compound  symmetry  case  functional  phonon frequency at 50% of cumulative κ_lat (grain size 100 nm) [cm^-1]  phonon frequency at 90% of cumulative κ_lat (grain size 100 nm) [cm^-1]
Sr2Ag(BO3)2  C2/m, #12  at a temperature of 300 K  DFT (r2SCAN)  73  312
Sm2ThS5  Pnma, #62  at a temperature of 300 K  DFT (r2SCAN)  45  127
YOS  Cmce  at 600 K  DFT (r2SCAN)  113  408
ErS2  P21/c  at 600 K  DFT (r2SCAN)  60  167
Ba4NiSbO8  Cmmm  at 300 K  r²SCAN+U  62  250
CaMg2Al2N4  Cm  at 300 K  DFT (r2SCAN)  150  389
iridium tetrafluoride  Fdd2, #43  at a temperature of 300 K  DFT (r2SCAN)  47  125
wurtzite beryllium selenide  -  at a temperature of 300 K  DFT (r2SCAN)  134  183
Ba2PtTiO6  Fm-3m  at 300 K  DFT (r2SCAN)  89  279
Ca4As2Te  Fd-3m  at 600 K  r²SCAN+rVV10  55  113
Mg2Te3O8  C2/c  at 600 K  DFT (r2SCAN)  54  306
calcium peroxide  Pna21, #33  at a temperature of 300 K  DFT (r2SCAN)  127  258